{"formula": "diamond-cubic Ge", "sg": "Fd-3m", "case": "Na on Ge's site, charge -3, Na relaxed off the site, like an interstitial beside a vacancy, no free-carrier scattering, 1e20 defects/cm³", "xc": "PBEsol (partly with r2SCAN force constants) + T-matrix and Boltzmann transport", "remark": "the same calculation in r2SCAN missed its lab check on dopants that give free carriers; from a small supercell, whose images affect the defect strongly; the host's gap nearly or wholly closes in this functional; rough, as an atom is too loosely held to be harmonic; sensitive to a small gap between the defect's levels", "mean phonon-defect scattering rate from the force-constant change alone (0.5 THz) [ns⁻¹]": 0.41, "mean phonon-defect scattering rate from the force-constant change alone (1 THz) [ns⁻¹]": 17, "mean phonon-defect scattering rate from the force-constant change alone (1.5 THz) [ns⁻¹]": 110, "mean phonon-defect scattering rate from the force-constant change alone (2 THz) [ns⁻¹]": 110, "mean phonon-defect scattering rate from the force-constant change alone (3 THz) [ns⁻¹]": 97, "mean phonon-defect scattering rate from the force-constant change alone (4 THz) [ns⁻¹]": 110}